{"compound": "P63/mmc Er (0001) on Cmcm BaPd (010)", "method": "r2SCAN+rVV10", "work of separation [J m⁻²]": 1.60, "shortest interatomic distance across the interface [Å]": 2.65, "work function difference (Er minus BaPd) [eV]": 1.29}
{"compound": "I-42d CdSnP2(100) on I-42d CdGeAs2(100), fit 3", "method": "r2SCAN+rVV10 with HSE06 band edges", "remark": "not checked against measurements", "VBM of CdSnP2 relative to CdGeAs2 [eV]": -0.48, "CBM of CdSnP2 relative to CdGeAs2 [eV]": 0.27}
{"compound": "I4/mmm WSi2 (001) on P42/n Nb3Si (100)", "method": "r2SCAN+rVV10", "work of separation [J m⁻²]": 4.11, "shortest interatomic distance across the interface [Å]": 2.36, "work function difference (WSi2 minus Nb3Si) [eV]": 0.94}
{"compound": "P4/mmm Sr2Nb5O9 (001) on Pnma PbCl2 (100)", "method": "r2SCAN+rVV10", "remark": "this method failed a lab check: work of separation", "work of separation [J m⁻²]": 1.07}
{"compound": "P4/mbm Ta3B2(100) on I4/mmm La2O2Te(101)", "method": "r2SCAN+rVV10 with HSE06 band edges", "remark": "this method failed a lab check: a barrier's change between two metals on one substrate", "φBn [eV]": 1.19, "φBp [eV]": 1.42}
{"compound": "P-4m2 InGaSb2 (100) [zincblende (110)] on I-42d AgAlTe2 (110), lattice match 4", "method": "r2SCAN+rVV10", "remark": "this method missed its lab check", "VBM of InGaSb2 relative to AgAlTe2 [eV]": 0.79, "CBM of InGaSb2 relative to AgAlTe2 [eV]": -0.93}
{"compound": "Cd (0001) bonded to BN (0001) (layered boron nitride structure)", "method": "r2SCAN+rVV10 with HSE06 band edges", "φBn [eV]": 2.60}
{"compound": "P6/mmm NbAu2 (10-11) on Pm-3n Mo3Si (110)", "method": "r2SCAN+rVV10", "work of separation [J m⁻²]": 3.99, "shortest interatomic distance across the interface [Å]": 2.44, "work function difference (NbAu2 minus Mo3Si) [eV]": 0.90}
{"compound": "Si0.9La0.1O1.19N0.51/GaN heterojunction", "method": "r2SCAN with hybrid band edges", "remark": "a learned potential made the glass", "hole injection barrier [eV]": 0.035}
{"compound": "crystalline Mo3Ta/ZrO2 stack, interfacial oxygen 4.5 nm⁻²", "method": "r2SCAN meta-GGA", "remark": "a learned potential made the glass; this method failed its lab check", "metal gate effective work function [eV]": 3.919}
{"compound": "TaPd2–GaN (10-10) interface", "method": "r2SCAN with HSE06 band edges", "remark": "this method failed its lab check", "φBn [eV]": 0.88, "φBp [eV]": 2.28}
{"compound": "amorphous Y0.9Be0.1O1.45 on GaN", "method": "dielectric-dependent PBE0", "remark": "a learned potential made the glass", "computed band gap of the dielectric [eV]": 5.718}
{"compound": "P6/mmm LaCu2 (10-11) on P63/mmc Ti2AlC (0001)", "method": "r2SCAN+rVV10", "work of separation [J m⁻²]": 3.08, "shortest interatomic distance across the interface [Å]": 2.54, "work function difference (LaCu2 minus Ti2AlC) [eV]": -1.56}
{"compound": "F-43m NiMnSb (110) on I41md TaAs (001)", "method": "r2SCAN+rVV10", "shortest interatomic distance across the interface [Å]": 2.40, "work function difference (NiMnSb minus TaAs) [eV]": 0.20}
{"compound": "crystalline Zr3MoC4 on amorphous HfO2 with 4.5 O/nm² between them", "method": "r2SCAN with HSE06 band edges", "remark": "a learned potential made the glass; doubtful", "φBp [eV]": 4.405}
{"compound": "Pd3B–InGaAs2 (110) interface", "method": "r2SCAN with HSE06 band edges", "remark": "this method failed its lab check", "φBn [eV]": 0.03, "φBp [eV]": 0.49}